Calculated properties

Within DFT-r2SCAN, Mg5Au2 intermetallic (C2/c, No. 15) is found to have a lightness (L*) of 91, a redness (a*) of 2, a CIE b* of 1 and a CIELAB chroma C* of 2. CuScOS (P4/nmm) was studied in DFT-r2SCAN, where its calculated band-gap energy equals 1.8 eV. protactinium zirconium sulfide (Pa8ZrS17) (C2/m, No. 12) was studied in DFT-r2SCAN, where its plasma frequency equals 0.70 eV, its √⟨v_F²⟩ equals 0.81 ×10⁵ m/s, its resistivity–mean free path product (ρλ) equals 87.0 ×10⁻¹⁶ Ω m², its minimum plasma frequency equals 0.57 eV, its plasma frequency along the direction where it is highest equals 0.79 eV and its resistivity × MFP along the best axis equals 74.1 ×10⁻¹⁶ Ω m². Within DFT-r2SCAN, La2NiPt intermetallic (P2_1/m, No. 11) is found to have a bandwidth of hyperbolic dispersion of 0.00 eV and a mean interband ε″ (800–2500 nm) of 20. Within r2SCAN+rVV10, barium arsenide (BaAs) (Immm, No. 71) is found to have a formation enthalpy of -1.3 eV atom⁻¹. Within DFT-r2SCAN, Ca3IrIn3Ge2 (P-62m) is found to have a Fermi-level DOS including spin-orbit effects of 0.66 per eV per atom. Within DFT-r2SCAN, melilite-type Be2Dy2GeO7 is found to have a Pugh ratio (K/G) of 1.88, a longitudinal wave velocity of 6.55 km s⁻¹, a transverse elastic wave velocity vt of 3.65 km s⁻¹, a mean sound speed of 4.07 km s⁻¹, a Debye temperature of 547 K and a glass limit of κ_lat of 1.6 W/mK. Within DFT-r2SCAN, La2PdAu3Sn4 intermetallic (P-4m2, No. 115) is found to have a Pd quadrupolar coupling constant CQ (absolute value) of 46.8 MHz and a highest ν_NQR(Pd) of 14.1 MHz. ordered BBr2Cl (Pm, No. 6) was studied in DFT-HSE06, where its calculated Eg (direct) equals 5.21 eV and its calculated band gap with SOC equals 4.82 eV. Within r2SCAN+rVV10, barium magnesium antimonide (BaMg2Sb2) (Pnma, No. 62) is found to have a Mg–Sb nearest-neighbor distance of 2.79 Å and a Ba–Sb nearest-neighbor distance of 3.57 Å. Within r2SCAN shifted to the HSE06 gap, MgAl2(AsO4)2(OH)2·8H2O (P-1, No. 2) is found to have a principal index of refraction at λ = 589 nm with vibration direction 29° from c of 1.56, a n(589 nm) at 48° from the a axis of 1.57 and a real part of the refractive index at 589 nm with the electric field 30° off the b axis of 1.58. barium copper palladium fluoride (BaCuPd2F8) (P-1, No. 2) was studied in DFT-r2SCAN, where its bulk modulus B equals 50 GPa.